First-principles data

Cd₂GaTaAs₄ [Pmm2]
functional: PET-OMat-S (machine-learned potential)
K0: 52 GPa

ordered Sn₀.₅Ge₀.₅O₂ [Cmmm]
functional: HSE03
calculated electronic band gap: 2.61 eV